Computed values

β-Ga2O3/β-(In0.125Ga0.875)2O3 interface, pseudomorphic on β-(In0.125Ga0.875)2O3(−201) by a dielectric-dependent hybrid with spin–orbit coupling -> electron barrier from the first layer into the second 0.0110 eV, theoretical first layer's gap 4.80 eV, theoretical second layer's gap 4.76 eV
body-centered cubic W(110)/RbO(011) interface by r²SCAN+rVV10 with HSE06 band edges (remark: this method failed a lab check: a barrier's change between two metals on one substrate) -> electron barrier 2.66 eV, hole barrier 0.835 eV
P63/mmc Ti3Al(20-21) on Pnnm FeAs2(010) by r²SCAN+rVV10 -> shortest distance across 2.40 Å, interface dipole -0.736 eV
WSi2 contact to CdSe(0001) by r²SCAN with HSE06 band edges (remark: this method failed a lab check: a barrier's change between two contacts on one III–V crystal; this method failed a lab check: a barrier's change between two nitrides or other such compounds on Si or Ge) -> electron barrier -0.462 eV, hole barrier 1.88 eV
Pnma BaI2(100) on P-43m Cu3VSe4(100) by r²SCAN+rVV10 -> shortest distance across 2.46 Å
Pb contact to BAs(001) by DFT-r2SCAN -> interface energy 0.547 J/m²
KNO3(11-20)/Ga2AsP(100) [zincblende (110)] interface by r²SCAN+rVV10 with HSE06 band edges -> valence offset (film less substrate) -3.66 eV, conduction offset (film less substrate) -0.366 eV
GaSb/In0.3125Al0.25Ga0.4375As0.75Sb0.25 on GaSb(001) by HSE06 with spin–orbit coupling -> hole barrier from the first layer into the second 0.318 eV, theoretical first layer's gap 0.589 eV